Calculated properties

compound  case  functional  remark  result
(101)-oriented alpha-cristobalite SiO2 with a silanol number of 4.9 OH/nm2 (all single silanols)  reaction O-SiH2(NHtBu)* + NH2 → O-SiH(NHtBu)* + NH3 (hydrogen abstraction by a radical; following O-H* + SiH2(NHtBu)2 → O-SiH2(NHtBu)* + tBuNH2; the grafted Si is bonded to one O of the surface), 1.63 nm² surface cell  HSE06-D3(BJ)//r2SCAN+rVV10 with a ωB97M-V cluster correction  not checked against measurements; depends by tenths of an eV on whether the radical is hydrogen-bonded; depends on whether the radical takes a hydrogen bond  activation energy from the adsorbed state 0.59 eV; energy of the transition state with respect to the infinitely separated reactants 0.09 eV; back-reaction barrier from the surface-bound products 1.44 eV; overall energy barrier including desorption (largest rise from any state to a subsequent one) 0.61 eV
Ge(111):H  reaction SiH3CH3(g) + H* → SiH2CH3* + H2(g) (exchange with a surface group; the two bonds swap partners) at a surface Ge atom, surface cell area 1.25 nm²  RPBE//r2SCAN+rVV10  not checked against measurements  activation energy from the adsorbed state 2.36 eV; TS energy vs. separated reactants 2.50 eV; reverse barrier height with respect to the products in their adsorbed state 2.50 eV; overall energy barrier including desorption (largest rise from any state to a later one) 2.50 eV
amorphous Si3N4 functionalized with NH2 (4.3/nm²) and NH (4.3/nm²)  etch step (*N)2SiF2 + HF(g) → (*N)SiF3 + *NH (HF breaking the Si-N back bond; once the site has reacted with 1 HF), at the Si atom initially bonded to two F (1.59, 1.61 Å) and two N (1.73, 1.75 Å), 1.73 Å bond cleaved, 1.16 nm² surface cell  r2SCAN+rVV10  this method missed its lab check on barriers; a proton is already shared or passed in the adsorbed state; its edge-sharing tetrahedra may be unusually reactive; one patch of a glass that a learned potential made; one site of one small amorphous model; the surface is metastable, as it has a lower form  activation energy from the adsorbed state 1.48 eV